Calculated properties

short-circuited NiAl/PbTiO3/NiAl (001) heterostructure with Ni-terminated NiAl and with PbTiO3 in the tetragonal P4mm phase, 16 cation planes thick, ending in TiO2 below and PbO above, CsCl-type NiAl strained to fit the film, abrupt single-domain model, polarized away from the top interface, planes counted from the interface that the polarization points away from by r2SCAN+rVV10 (remark: not checked against measurements) → mean cation Bader charge in cation plane 13 1.43 e, mean cation Bader charge in cation plane 14 2.29 e, mean cation Bader charge in cation plane 15 1.43 e, mean cation Bader charge in cation plane 16 2.03 e
polar tetragonal (P4mm) KNbO3(001) slab between the (001) faces of two short-circuited gold electrodes, 16 cation planes thick, ending in NbO2 below and KO above, fcc Au strained to fit the film, abrupt single-domain model, polarized toward the top interface, planes counted from the interface that the polarization points away from by r2SCAN+rVV10 (remark: not checked against measurements) → mean cation Bader charge in cation plane 13 2.84 e, mean cation Bader charge in cation plane 14 0.84 e, mean cation Bader charge in cation plane 15 2.82 e, mean cation Bader charge in cation plane 16 0.83 e